{"formula": "monoclinic IrSnTe4(010) slab", "sg": "C2/m", "case": "film 8.2 angstroms in thickness", "xc": "PBEsol", "mean nearest-neighbour (NN) spacing [Å]": 2.635, "slab thickness d between the centres of the outermost atoms [Å]": 6.220, "shortest interatomic distance [Å]": 2.522}